{"formula": "a single O adatom on bare InP(110)", "xc": "transition-state theory on PBEsol with r2SCAN+rVV10's prefactor", "remark": "the same calculation in r2SCAN+rVV10 missed its lab check on barriers", "single-path hopping rate in the second most favorable direction at 25 °C [s⁻¹]": 3.5e-19, "single-path hopping rate in the second most favorable direction at 100 °C [s⁻¹]": 6.5e-13, "single-path hopping rate in the second most favorable direction at 250 °C [s⁻¹]": 9.4e-06, "single-path hopping rate in the second most favorable direction at 400 °C [s⁻¹]": 0.089}
{"formula": "Cl/α-quartz SiO2(0001) (single adatom, bare siloxane-terminated surface)", "xc": "transition-state theory on r2SCAN+rVV10", "remark": "this method missed its lab check on barriers; the search for paths was incomplete; the prefactor is assumed, and may be tenfold off; only a scale, as the barrier is under 3 kT", "single-path hopping rate in the second most favorable direction at 25 °C [s⁻¹]": 3.2e+11, "single-path hopping rate in the second most favorable direction at 100 °C [s⁻¹]": 7.3e+11, "single-path hopping rate in the second most favorable direction at 250 °C [s⁻¹]": 2e+12, "single-path hopping rate in the second most favorable direction at 400 °C [s⁻¹]": 3.8e+12}
{"formula": "single Ag adatom on clean NiAl(110)", "xc": "transition-state theory on rev-vdW-DF2 with r2SCAN+rVV10's prefactor", "remark": "the same calculation in r2SCAN+rVV10 missed its lab check on barriers", "single-path hopping rate in the second most favorable direction at 25 °C [s⁻¹]": 3e+07, "single-path hopping rate in the second most favorable direction at 100 °C [s⁻¹]": 2.6e+08, "single-path hopping rate in the second most favorable direction at 250 °C [s⁻¹]": 3.1e+09, "single-path hopping rate in the second most favorable direction at 400 °C [s⁻¹]": 1.2e+10}
{"formula": "a single P adatom on bare AlN(10-10)", "xc": "transition-state theory on r2SCAN+rVV10", "remark": "this method missed its lab check on barriers; the search for paths was incomplete; relaxed in another spin state, of nearly the same energy; assumes that the spin changes freely along the path", "single-path hopping rate in the second most favorable direction at 25 °C [s⁻¹]": 2.5e-22, "single-path hopping rate in the second most favorable direction at 100 °C [s⁻¹]": 2.6e-15, "single-path hopping rate in the second most favorable direction at 250 °C [s⁻¹]": 2.7e-07, "single-path hopping rate in the second most favorable direction at 400 °C [s⁻¹]": 0.0074}